{"compound": "AlH3 adsorbed on Al-terminated Al3Ti(110)", "method": "rev-vdW-DF2", "remark": "this method missed its lab check", "ΔE_ads (negative for stable adsorption) [eV]": -1.94, "formation energy relative to Al(s) and H₂(g) [eV]": -0.56}
{"compound": "alpha-gallium mononitride", "system": "Hᵢ–Al_Ga center, lowest-energy configuration for each charge state", "method": "HSE", "remark": "not checked against measurements", "ΔEf (q = +1, EF = E_VBM) at a hydrostatic volume change ΔV/V0 = -1.5% [meV]": 92, "ΔEf (q = +1, EF = E_VBM) at a hydrostatic volume change ΔV/V0 = +1.5% [meV]": -90, "E_form(ε_biax = -2%) − E_form(ε_biax = 0), (001) plane, q = +1, EF = EV [meV]": 174, "E_form(ε_biax = +2%) − E_form(ε_biax = 0), (001) plane, q = +1, EF = EV [meV]": -27, "formation enthalpy change of the defect in charge state +1 with uniaxial loading along [100] to -1% strain, preferred orientation, Fermi energy at the valence-band edge [meV]": 64, "formation enthalpy change of the defect in charge state +1 with uniaxial loading along [100] to +1% strain, preferred orientation, Fermi energy at the valence-band edge [meV]": 7}